Relaxed structures from a DFT study of interstitial Ar at the 90° Shockley partial in Si (Fd-3m)

They can include metastable forms and reference structures, such as a clean host or a free molecule. Learned potentials proposed many of the starting structures, and made any amorphous part.

The defect in the dipole's cell (ArSi576, charge +2, net moment 0.7 μB), relaxed in r2SCAN:
577
Lattice="18.8433 -18.9121 -0.0004 21.0148 18.9121 -0.0003 0 0 15.3992" pbc="T T T"
Si 16.453 -12.998 0.029
Si 23.089 -12.987 0.043
Si 18.669 -12.209 0.031
Si 25.261 -12.15 0.043
Si 11.923 -9.867 0.019
Si 25.227 -9.816 0.004
Si 7.481 -6.654 0.037
Si 9.711 -5.793 0.037
Si 38.15 -0.413 0.045
Si 32.927 6.64 0.019
Si 26.254 9.06 -0.001
Si 28.491 9.862 0.017
Si 15.176 12.201 0.008
Si 21.775 12.201 0.017
Si 23.988 12.993 0.032
Si 19.493 16.126 0.033
Si 21.022 -16.151 0.079
Si 16.555 -15.357 0.066
Si 9.706 -3.376 0.06
Si 5.093 -2.748 0.09
Si 35.352 2.737 0.073
Si 8.652 2.903 0.128
Si 4.355 3.572 0.091
Si 23.901 15.353 0.063
Si 4.773 -0.391 0.239
Si 2.525 0.406 0.152
Si 9.104 0.625 0.522
Si 11.367 0.633 1.426
Si 15.734 -0.398 1.703
Si 13.148 -3.479 1.824
Si 15.444 -2.745 1.829
Si 22.311 -0.39 1.828
Si 28.552 -0.435 1.845
Si 17.99 0.393 1.778
Si 24.532 0.42 1.831
Si 18.273 2.744 1.83
Si 11.777 2.916 1.787
Si 13.99 3.603 1.81
Si 15.264 -12.278 1.943
Si 15.262 -9.888 1.917
Si 21.943 -9.843 1.925
Si 28.534 -9.773 1.881
Si 17.498 -9.087 1.915
Si 10.809 -9.035 1.943
Si 24.139 -9.032 1.922
Si 30.77 -6.75 1.889
Si 17.536 -6.716 1.882
Si 24.152 -6.687 1.896
Si 10.828 -6.629 1.95
Si 13.083 -5.861 1.875
Si 19.767 -5.918 1.883
Si 26.355 -5.906 1.883
Si 32.939 -5.86 1.922
Si 19.869 -3.555 1.854
Si 26.411 -3.563 1.874
Si 28.614 -2.809 1.882
Si 22.097 -2.747 1.862
Ar 33.347 -0.089 1.916
Si 31.588 2.666 1.94
Si 24.913 2.759 1.872
Si 20.508 3.544 1.85
Si 27.205 3.512 1.886
Si 34.032 5.784 1.947
Si 14.053 5.942 1.85
Si 20.627 5.903 1.878
Si 27.307 5.884 1.908
Si 29.57 6.638 1.936
Si 16.257 6.71 1.868
Si 22.858 6.696 1.891
Si 9.696 6.819 1.869
Si 29.6 9.039 1.943
Si 16.283 9.057 1.897
Si 22.903 9.059 1.916
Si 11.925 9.839 1.881
Si 18.49 9.834 1.909
Si 25.133 9.847 1.928
Si 18.469 12.184 1.936
Si 20.665 12.984 1.948
Si 17.709 -16.148 1.985
Si 19.909 -15.352 1.996
Si 19.789 -12.995 1.959
Si 21.987 -12.198 1.961
Si 6.33 -5.886 1.968
Si 6.265 -3.515 2.003
Si 32.883 -3.473 1.95
Si 35.182 -2.937 1.962
Si 8.483 -2.65 2.019
Si 35.677 -0.658 2.026
Si 30.692 0.414 1.959
Si 39.088 0.407 2.035
Si 5.453 2.773 2.026
Si 34.009 3.354 1.961
Si 7.579 3.672 2.04
Si 7.517 6.006 1.973
Si 25.12 12.217 1.954
Si 20.577 15.339 1.977
Si 22.77 16.141 1.996
Si 1.472 -0.409 2.072
Si 5.837 0.427 2.187
Si 8.109 -0.311 2.38
Si 12.377 -0.305 3.422
Si 14.667 0.406 3.606
Si 12.03 -2.648 3.74
Si 19.039 -0.403 3.726
Si 14.993 2.752 3.73
Si 10.776 3.767 3.736
Si 18.624 -9.855 3.843
Si 25.225 -9.819 3.849
Si 14.156 -9.068 3.837
Si 20.839 -9.06 3.843
Si 27.422 -9.04 3.806
Si 14.19 -6.683 3.803
Si 20.861 -6.703 3.814
Si 27.418 -6.721 3.799
Si 29.637 -6.034 3.79
Si 16.44 -5.914 3.801
Si 23.071 -5.901 3.816
Si 29.635 -3.728 3.78
Si 16.538 -3.548 3.764
Si 23.154 -3.548 3.794
Si 18.793 -2.759 3.777
Si 25.363 -2.757 3.797
Si 25.483 -0.401 3.793
Si 21.276 0.409 3.764
Si 27.667 0.382 3.797
Si 28.259 2.694 3.845
Si 21.578 2.758 3.784
Si 17.213 3.539 3.758
Si 23.832 3.557 3.803
Si 17.321 5.898 3.79
Si 23.955 5.917 3.822
Si 10.782 6.072 3.782
Si 13.001 6.748 3.78
Si 19.54 6.687 3.807
Si 26.205 6.693 3.837
Si 19.581 9.044 3.834
Si 13.005 9.069 3.804
Si 21.796 9.838 3.846
Si 15.194 9.863 3.813
Si 15.168 12.208 3.84
Si 21.024 -16.152 3.928
Si 16.537 -15.367 3.885
Si 16.442 -13.007 3.869
Si 23.088 -12.988 3.891
Si 18.66 -12.216 3.873
Si 25.26 -12.152 3.89
Si 11.92 -9.873 3.861
Si 7.482 -6.654 3.889
Si 9.712 -5.793 3.887
Si 9.707 -3.376 3.91
Si 31.747 -2.802 3.911
Si 5.094 -2.749 3.939
Si 35.327 2.728 3.874
Si 30.598 3.426 3.93
Si 4.356 3.571 3.94
Si 30.665 5.825 3.891
Si 32.92 6.631 3.872
Si 26.251 9.067 3.856
Si 28.491 9.862 3.872
Si 21.776 12.198 3.873
Si 17.379 12.934 3.886
Si 23.989 12.99 3.885
Si 17.323 15.266 3.95
Si 23.902 15.35 3.918
Si 19.479 16.126 3.92
Si 38.067 -0.417 3.993
Si 2.532 0.406 4.002
Si 8.652 2.902 3.978
Si 4.779 -0.392 4.085
Si 35.82 0.402 4.081
Si 31.047 -0.567 4.216
Si 9.104 0.625 4.372
Si 11.365 0.634 5.275
Si 28.944 -0.637 5.435
Si 15.733 -0.398 5.563
Si 17.989 0.394 5.649
Si 11.775 2.917 5.637
Si 28.52 -9.786 5.729
Si 30.732 -6.771 5.722
Si 17.548 -6.699 5.732
Si 24.148 -6.702 5.742
Si 13.085 -5.862 5.724
Si 19.778 -5.908 5.736
Si 26.352 -5.937 5.725
Si 26.395 -3.607 5.713
Si 13.149 -3.48 5.675
Si 19.877 -3.548 5.71
Si 28.603 -2.927 5.695
Si 15.443 -2.746 5.683
Si 22.106 -2.743 5.721
Si 22.316 -0.388 5.71
Si 24.536 0.424 5.735
Si 18.272 2.744 5.687
Si 24.912 2.763 5.739
Si 20.507 3.544 5.715
Si 13.987 3.604 5.661
Si 14.05 5.944 5.703
Si 20.627 5.903 5.736
Si 16.254 6.715 5.712
Si 9.689 6.81 5.718
Si 16.279 9.063 5.738
Si 11.903 9.824 5.724
Si 17.698 -16.147 5.822
Si 19.899 -15.35 5.837
Si 13.087 -13.03 5.793
Si 19.785 -12.995 5.804
Si 15.313 -12.22 5.791
Si 21.984 -12.201 5.808
Si 15.288 -9.848 5.766
Si 21.94 -9.848 5.772
Si 17.518 -9.064 5.764
Si 10.813 -9.036 5.791
Si 24.135 -9.043 5.77
Si 10.831 -6.63 5.798
Si 32.911 -5.959 5.771
Si 6.33 -5.886 5.819
Si 32.851 -3.624 5.802
Si 35.003 -2.791 5.821
Si 31.93 2.684 5.812
Si 27.199 3.528 5.769
Si 34.171 3.508 5.81
Si 27.307 5.895 5.771
Si 7.511 6 5.822
Si 22.858 6.697 5.753
Si 29.568 6.656 5.81
Si 29.6 9.05 5.802
Si 22.903 9.059 5.773
Si 18.49 9.826 5.766
Si 25.133 9.846 5.787
Si 18.473 12.171 5.806
Si 25.121 12.216 5.81
Si 20.665 12.984 5.801
Si 20.583 15.34 5.841
Si 22.775 16.143 5.85
Si 6.265 -3.514 5.854
Si 8.483 -2.65 5.869
Si 34.592 -0.453 5.911
Si 1.487 -0.406 5.921
Si 39.119 0.419 5.905
Si 5.45 2.771 5.876
Si 7.576 3.669 5.889
Si 32.274 0.334 5.991
Si 5.835 0.425 6.037
Si 8.108 -0.311 6.23
Si 12.37 -0.306 7.271
Si 28.048 0.319 7.458
Si 14.654 0.408 7.456
Si 29.643 -6.043 7.647
Si 29.65 -3.74 7.629
Si 16.543 -3.543 7.617
Si 23.193 -3.529 7.642
Si 18.8 -2.754 7.633
Si 25.415 -2.737 7.634
Si 12.029 -2.649 7.59
Si 19.056 -0.401 7.595
Si 25.745 -0.393 7.56
Si 21.306 0.404 7.646
Si 28.385 2.671 7.637
Si 14.986 2.753 7.58
Si 21.587 2.755 7.645
Si 17.204 3.545 7.607
Si 10.775 3.767 7.587
Si 17.315 5.904 7.638
Si 10.778 6.073 7.632
Si 12.995 6.756 7.631
Si 16.567 -15.351 7.745
Si 16.46 -12.99 7.72
Si 23.086 -12.988 7.74
Si 18.675 -12.203 7.724
Si 25.259 -12.152 7.74
Si 11.932 -9.855 7.714
Si 18.637 -9.842 7.694
Si 25.225 -9.818 7.7
Si 14.169 -9.054 7.688
Si 20.852 -9.049 7.693
Si 27.422 -9.041 7.659
Si 7.483 -6.65 7.74
Si 14.196 -6.672 7.655
Si 20.88 -6.689 7.664
Si 27.423 -6.722 7.653
Si 16.447 -5.907 7.653
Si 23.095 -5.886 7.664
Si 9.714 -5.794 7.736
Si 35.37 2.754 7.737
Si 30.723 3.401 7.725
Si 23.844 3.549 7.672
Si 30.713 5.811 7.722
Si 23.961 5.911 7.681
Si 19.534 6.688 7.66
Si 26.213 6.684 7.703
Si 32.952 6.659 7.721
Si 19.579 9.043 7.689
Si 12.997 9.079 7.654
Si 26.256 9.062 7.714
Si 15.198 9.844 7.667
Si 21.791 9.844 7.697
Si 28.492 9.868 7.727
Si 15.171 12.178 7.69
Si 21.775 12.203 7.724
Si 17.356 12.986 7.711
Si 23.987 12.996 7.735
Si 17.269 15.338 7.741
Si 19.448 16.149 7.749
Si 21.016 -16.15 7.774
Si 9.708 -3.377 7.758
Si 31.792 -2.882 7.75
Si 5.095 -2.746 7.79
Si 38 -0.403 7.779
Si 35.751 0.401 7.77
Si 8.65 2.903 7.828
Si 4.351 3.571 7.788
Si 23.903 15.355 7.77
Si 4.779 -0.39 7.938
Si 2.533 0.409 7.856
Si 31.368 -0.597 8.054
Si 9.105 0.627 8.22
Si 11.364 0.635 9.126
Si 29.184 -0.589 9.29
Si 15.719 -0.396 9.409
Si 13.146 -3.477 9.525
Si 28.673 -2.866 9.542
Si 15.44 -2.744 9.532
Si 22.458 -0.391 9.542
Si 17.968 0.399 9.49
Si 18.262 2.749 9.534
Si 11.774 2.918 9.487
Si 13.984 3.607 9.512
Si 13.109 -13.005 9.648
Si 15.332 -12.202 9.642
Si 15.3 -9.833 9.617
Si 21.95 -9.837 9.623
Si 28.52 -9.785 9.582
Si 17.53 -9.052 9.614
Si 10.818 -9.03 9.643
Si 24.147 -9.027 9.621
Si 30.733 -6.761 9.589
Si 17.561 -6.689 9.582
Si 24.171 -6.681 9.593
Si 10.832 -6.626 9.65
Si 32.927 -5.986 9.625
Si 13.085 -5.858 9.575
Si 19.793 -5.899 9.585
Si 26.378 -5.904 9.576
Si 26.451 -3.562 9.558
Si 19.9 -3.538 9.558
Si 22.139 -2.735 9.567
Si 24.76 0.387 9.55
Si 24.983 2.741 9.576
Si 20.497 3.547 9.558
Si 27.289 3.461 9.592
Si 14.047 5.948 9.553
Si 20.623 5.902 9.581
Si 27.344 5.851 9.612
Si 29.596 6.64 9.641
Si 16.253 6.711 9.566
Si 22.851 6.702 9.596
Si 9.688 6.811 9.569
Si 29.611 9.041 9.644
Si 16.28 9.055 9.592
Si 22.902 9.063 9.618
Si 11.901 9.832 9.583
Si 18.482 9.845 9.607
Si 25.13 9.854 9.632
Si 18.456 12.198 9.631
Si 20.655 12.995 9.645
Si 17.708 -16.143 9.678
Si 19.906 -15.346 9.691
Si 19.792 -12.989 9.656
Si 21.99 -12.193 9.659
Si 6.331 -5.879 9.666
Si 32.879 -3.66 9.652
Si 6.269 -3.51 9.701
Si 35.017 -2.773 9.666
Si 8.487 -2.65 9.718
Si 34.769 -0.409 9.732
Si 39.062 0.411 9.709
Si 31.99 2.698 9.653
Si 5.447 2.772 9.725
Si 34.21 3.54 9.661
Si 7.574 3.67 9.739
Si 7.51 6.001 9.673
Si 25.122 12.222 9.655
Si 20.563 15.352 9.672
Si 22.76 16.149 9.691
Si 1.45 -0.401 9.754
Si 32.546 0.38 9.772
Si 5.846 0.429 9.883
Si 8.114 -0.311 10.079
Si 12.366 -0.304 11.123
Si 14.651 0.409 11.306
Si 12.027 -2.648 11.441
Si 19.064 -0.4 11.407
Si 21.317 0.404 11.427
Si 14.985 2.754 11.43
Si 10.774 3.767 11.437
Si 18.642 -9.837 11.545
Si 14.174 -9.048 11.538
Si 20.857 -9.044 11.544
Si 27.428 -9.026 11.51
Si 14.199 -6.668 11.505
Si 20.889 -6.683 11.514
Si 27.432 -6.702 11.508
Si 29.647 -5.994 11.511
Si 16.45 -5.904 11.5
Si 23.106 -5.879 11.515
Si 29.652 -3.676 11.511
Si 16.545 -3.54 11.461
Si 23.218 -3.521 11.491
Si 18.803 -2.752 11.471
Si 25.449 -2.729 11.489
Si 25.907 -0.404 11.466
Si 28.35 0.278 11.455
Si 28.45 2.659 11.516
Si 21.593 2.755 11.472
Si 17.203 3.546 11.459
Si 23.85 3.548 11.479
Si 17.314 5.905 11.492
Si 23.963 5.911 11.511
Si 10.778 6.072 11.483
Si 19.533 6.69 11.503
Si 26.214 6.684 11.518
Si 12.994 6.756 11.483
Si 19.579 9.044 11.523
Si 12.997 9.079 11.508
Si 26.256 9.063 11.547
Si 15.201 9.837 11.523
Si 21.791 9.844 11.542
Si 15.178 12.168 11.549
Si 21.019 -16.147 11.626
Si 16.575 -15.344 11.6
Si 16.466 -12.984 11.574
Si 23.089 -12.983 11.592
Si 18.68 -12.198 11.577
Si 25.262 -12.145 11.592
Si 11.938 -9.847 11.566
Si 25.231 -9.809 11.552
Si 7.481 -6.647 11.584
Si 9.713 -5.793 11.587
Si 9.706 -3.377 11.611
Si 31.819 -2.873 11.577
Si 5.096 -2.746 11.634
Si 38.032 -0.398 11.642
Si 35.38 2.761 11.599
Si 30.76 3.416 11.565
Si 4.353 3.575 11.64
Si 30.732 5.822 11.564
Si 32.965 6.67 11.573
Si 28.491 9.872 11.562
Si 21.775 12.203 11.562
Si 17.36 12.984 11.558
Si 23.988 12.996 11.579
Si 17.277 15.336 11.581
Si 23.904 15.356 11.606
Si 19.455 16.15 11.599
Si 31.633 -0.553 11.675
Si 2.539 0.412 11.675
Si 35.799 0.413 11.66
Si 8.649 2.903 11.678
Si 4.782 -0.389 11.774
Si 9.1 0.626 12.074
Si 11.36 0.635 12.979
Si 15.732 -0.397 13.251
Si 22.389 -0.388 13.342
Si 17.988 0.395 13.322
Si 24.647 0.404 13.31
Si 11.774 2.917 13.338
Si 28.52 -9.781 13.433
Si 17.556 -6.692 13.43
Si 24.162 -6.689 13.448
Si 30.728 -6.75 13.444
Si 13.085 -5.86 13.425
Si 19.787 -5.901 13.431
Si 26.368 -5.916 13.437
Si 26.425 -3.581 13.429
Si 13.148 -3.478 13.375
Si 19.892 -3.541 13.399
Si 15.443 -2.744 13.378
Si 22.127 -2.737 13.402
Si 18.272 2.746 13.378
Si 24.944 2.752 13.397
Si 20.508 3.546 13.396
Si 27.233 3.503 13.39
Si 13.985 3.605 13.362
Si 14.049 5.945 13.402
Si 20.627 5.905 13.425
Si 27.321 5.879 13.435
Si 16.253 6.715 13.422
Si 22.858 6.697 13.437
Si 9.688 6.814 13.419
Si 11.9 9.84 13.432
Si 18.491 9.827 13.449
Si 17.707 -16.141 13.536
Si 19.905 -15.345 13.548
Si 13.107 -13.009 13.505
Si 19.791 -12.989 13.51
Si 15.329 -12.206 13.496
Si 21.989 -12.195 13.512
Si 15.297 -9.837 13.468
Si 21.947 -9.84 13.475
Si 17.527 -9.055 13.465
Si 10.815 -9.033 13.493
Si 24.143 -9.032 13.474
Si 10.831 -6.627 13.501
Si 32.925 -5.98 13.473
Si 6.329 -5.884 13.516
Si 32.874 -3.655 13.5
Si 28.64 -2.896 13.462
Si 35.021 -2.799 13.512
Si 39.152 0.427 13.523
Si 31.976 2.713 13.507
Si 34.206 3.534 13.521
Si 7.511 6.002 13.523
Si 29.574 6.663 13.46
Si 16.281 9.061 13.452
Si 22.903 9.06 13.463
Si 29.602 9.055 13.482
Si 25.133 9.847 13.475
Si 18.476 12.172 13.46
Si 25.12 12.218 13.502
Si 20.668 12.985 13.489
Si 20.589 15.34 13.504
Si 22.779 16.146 13.534
Si 6.263 -3.513 13.551
Si 8.481 -2.649 13.569
Si 29.118 -0.614 13.614
Si 1.508 -0.401 13.592
Si 34.75 -0.443 13.575
Si 32.526 0.397 13.589
Si 5.448 2.772 13.576
Si 7.575 3.67 13.59
Si 5.828 0.426 13.735
Si 8.103 -0.311 13.931
Si 12.374 -0.305 14.971
Si 31.096 -0.58 15.12
Si 14.662 0.407 15.152
Si 27.759 0.383 15.242
Si 16.443 -5.911 15.35
Si 16.542 -3.546 15.31
Si 23.17 -3.539 15.342
Si 18.799 -2.757 15.318
Si 25.382 -2.746 15.34
Si 12.029 -2.649 15.29
Si 19.057 -0.403 15.255
Si 25.553 -0.391 15.29
Si 21.305 0.405 15.271
Si 28.283 2.703 15.334
Si 14.991 2.752 15.277
Si 21.588 2.756 15.321
Si 30.612 3.447 15.347
Si 17.211 3.541 15.305
Si 23.845 3.548 15.329
Si 10.776 3.769 15.287
Si 17.32 5.899 15.34
Si 10.781 6.074 15.332
Si 12.999 6.755 15.33
Si 18.631 -9.849 15.396
Si 14.16 -9.064 15.389
Si 20.845 -9.054 15.395
Si 27.423 -9.036 15.363
Si 14.192 -6.679 15.356
Si 20.869 -6.696 15.364
Si 27.421 -6.716 15.365
Si 29.639 -6.031 15.384
Si 23.081 -5.893 15.365
Si 29.641 -3.725 15.393
Si 31.765 -2.822 15.376
Si 35.944 0.421 15.394
Si 30.671 5.84 15.384
Si 23.961 5.91 15.36
Si 19.538 6.69 15.353
Si 26.212 6.682 15.371
Si 19.58 9.046 15.379
Si 13.003 9.078 15.351
Si 21.794 9.842 15.392
Si 15.198 9.858 15.381
Si 17.386 12.934 15.386
Si 17.336 15.265 15.379
